We ran r2SCAN+rVV10 + harmonic transition-state theory on rescaled rev-vdW-DF2 geometries and vibrations on the outward N diffusion step at the NiSi(111) surface terminated by Ni and Si (axes b < a < c, the most weakly bound atom of an adsorbed layer of 5.2 N atoms/nm² (4 per cell), with the others left on the surface, from its most stable site up to 2.15 Å deep to that on the surface) (remark: not checked against measurements; the layer reconstructs the surface, and other reconstructions may be lower) and found that its log₁₀ rate constant (s⁻¹) at 200 °C is 8.8, its log₁₀ rate constant (s⁻¹) at 300 °C is 9.6 and its log₁₀ rate constant (s⁻¹) at 400 °C is 10.1.

When the gas-phase reaction MoO2(acac)2 → MoO2(CH3C(O)CHC(CH2)O) + Hacac (Hacac: acetylacetone (enol), acac: acetylacetonate) is calculated with transition-state theory on CCSD(T)//PBE0-D3(BJ) with Lindemann falloff (remark: the same calculation in ωB97M-V missed its lab check on main-group rates; the saddle lies below the separated products), the log10 of the rate constant in s⁻¹ at 300 °C in 100 Pa of N₂ is -4.4.

We ran transition-state theory on PBE0-D3(BJ) with Lindemann falloff on the gas-phase reaction Al(acac)(CH3)2 → Al(CH3C(O)CHC(CH2)O)(CH3) + CH4 (acac: acetylacetonate) (remark: the same calculation in ωB97M-V missed its lab check on main-group rates) and found that its log10 of the rate constant in s⁻¹ at 300 °C in 100 Pa of N₂ is -7.1.

When the reaction Si-Si + H2O → Si-OH + H-Si of one molecule with one Si-Si bond in amorphous H₁₂Si₁₀₈ (a-Si:H, 10 at.% H) (cleaving one typical 2.34 Å bond, attacked Si 4-fold and leaving Si 4-fold coordinated by Si, angles to the bond at the leaving atom 106°, 106° and 109°) is calculated with transition-state theory on r2SCAN+rVV10 (remark: not checked against measurements; a learned potential made the glass; other bonds change too; may be several orders of magnitude too high; the highest of 2 saddles; a higher saddle may lie on the way; no tunnelling or back reaction), the log₁₀ of the elementary-step rate constant in s⁻¹ once the molecule has reached the bond, at 25 °C is 0.1.